With HSE06 on r²SCAN+rVV10 geometries, we obtain for Al_Ga substitutional defect at the 180° DW on (21-30) in wz-GaN (IDB* wall with one kink per 2.5 unit cells, moving by kink propagation, q = 0, wall area per defect 87 Å²) (remark: not checked against measurements) a defect binding energy at the domain wall, where positive values favor binding of 0.062 eV and an abs(E_domain 1 − E_domain 2) of the defect of 0.000 eV.

Calculations on gaseous Mo(NHSi(OSiH3)3)(OH)Cl4 with ωB97X-D3(BJ) yield a total dipole moment of 5.05 D.

With HSE06-D3(BJ)//r²SCAN+rVV10, we obtain for the reaction Zn* + TiCl4(g) → [1 Ti in Zn's place, with 2 Cl adsorbed]* + ZnCl2(g) at a top Zn atom (originally bonded to 3 O) on clean wurtzite ZnO(10-10) surface (cell area 1.34 nm²) (remark: not checked against measurements) a reaction energy ΔE of the surface conversion of -2.88 eV.

With DFT-HSE06, we obtain for interstitial H near the interface of SiO2 on 4H-SiC(1-100) (2.0 Å into the 4H-SiC from interface 1, bonded to 1 C + 1 Si at charge +1, bonded to 1 C at charge -1, Fermi level at the VBM of 4H-SiC, against H2 molecules) (remark: one site in one model; not checked against measurements) a formation energy of the defect with charge q = +1 of 0.38 eV, a formation energy of the defect with charge q = 0 of 2.30 eV and a formation energy of the defect with charge q = -1 of 3.84 eV.

Calculations on the band of the Si-O stretch of O bonded to two Hf and Si (mixed with the skeletal bend at Si bonded to three C and O; one mode per cell) at the reacting site after the step O-H* + SiMe3(NMe2) → O-SiMe3* + HNMe2 on hydroxylated (001) surface of monoclinic HfO2 with 7.6 bridging OH groups per nm² (simulation cell of 1.1 nm²) with DFT-PBEsol (remark: not checked against measurements; the product may have lower forms) yield an absolute IR intensity A per cell (E-field perpendicular to the surface) of 190 km/mol.

Calculations on an O atom (bonded to 3 In and 1 Ga; to 3 In without the defect; 2.60 Å from the defect) at interstitial H (charge -1; as H on metal; nearest metals In at 1.8 Å, In at 1.9 Å, Zn at 2.6 Å, Ga at 2.8 Å and In at 3.4 Å) in low-density a-InGaZnO4 model with ρ = 5.24 g·cm⁻³ with DFT-r2SCAN (remark: such values missed their lab check; a learned potential made the glass; usually not the lowest form at this charge; includes a lasting rearrangement of the glass) yield a nuclear quadrupole coupling constant C_Q of ¹⁷O of 2.93 MHz and an EFG tensor asymmetry of 0.65.

With DFT (LDA), we obtain for t-Hf0.5Zr0.5O2:Cr (P42/nmc) with 6.25% Cr on the cation sublattice and 1.56% charge-compensating V_O on the O sublattice (zero external stress, random alloy modelled by one Hf15Zr15Cr2O63 SQS) (remark: not checked against measurements; the tetragonal cell is distorted, and is tetragonal only on average) a mean electronic dielectric constant of 5.43.

With DFT (LDA), we obtain for t-HfO2:Gd (P42/nmc) with 6.25% Gd on the cation sublattice and 1.56% charge-compensating V_O on the O sublattice (ε_xx = ε_yy = 0% referred to the polar phase's (001) plane, this phase's own lowest-energy orientation, one SQS realization, Hf30Gd2O63) (remark: not checked against measurements; the tetragonal cell is distorted, and is tetragonal only on average) a pseudocubic short-axis length of 4.996 Å, a median of the three pseudocubic lattice parameters of 5.046 Å and a pseudocubic long-axis length of 5.199 Å.

With r²SCAN on r²SCAN+rVV10 geometries, we obtain for a C atom (in C4H13N2OZr; bonded to 3 H and N; C-N 1.45 Å) of the adsorbed product of the step O-Zr(NMe2)3* + H2O → O-Zr(NMe2)2(OH)* + HNMe2 (earlier: Zr(NMe2)4 binds at O-H and loses NMe2 as HNMe2) on low-cristobalite SiO2 (101) facet terminated by single silanols at 4.9/nm² (θ = 0.61 nm⁻²) (remark: the product may have lower forms) a Bader atomic charge q(C) in the electronic ground state of 0.35 e, a net Bader charge of the core-ionized carbon atom, core-hole charge included of -0.74 e and an increase in the adsorbate's Bader electron population with the core hole (an overestimate of the charge transfer) of 0.12.

Calculations on the reaction [C6H13S]* + Mo(CO)6 → [C6H13S]Mo(CO)5* + CO at a full inhibitor layer of hexanethiol (bound by HexSH + OH* → C6H13S* + H2O; 4.5 per nm²), less one molecule per cell, on amorphous Al2O3 with 7.2 OH per nm² (1.11 nm² cell, gas at 10 Pa) with transition-state theory on r²SCAN+rVV10 (remark: not checked against measurements; one patch of a glass that a learned potential made; the slab has a lower form; with estimated vibrations) yield an Arrhenius activation energy referenced to the adsorbed state at 250 °C of 2.42 eV, a log10 of the attempt frequency for reaction from the adsorbed state in s⁻¹ at 250 °C of 12.3, a log10[k(250 °C)/s⁻¹] for the adsorbed precursor state reacting of -11.0, a base-10 logarithm of the reverse rate coefficient in s⁻¹ at 250 °C of 3.8 and a log10 of the reaction probability at 250 °C of -23.3.

Calculations on CpH adsorbed on Cu(111) with r²SCAN+rVV10//rev-vdW-DF2 (remark: the same calculation in rev-vdW-DF2 missed its lab check) yield an energy of adsorption (negative = exothermic) of -0.98 eV and an energy of formation from CH4(g) and H2(g) of 5.78 eV.

With DFT-r2SCAN, we obtain for Ge-substituted wurtzite Al0.75Sc0.25N (cation-site fraction 12.5%) with compensating cation vacancies (cation-site fraction 4.17%) (stress-free, single Al28Sc12Ge6N48 special quasirandom structure, lowest-barrier path found without constraints for polarization reversal in 48 formula units) (remark: not checked against measurements) a polarization reversal barrier of 60.1 meV per formula unit.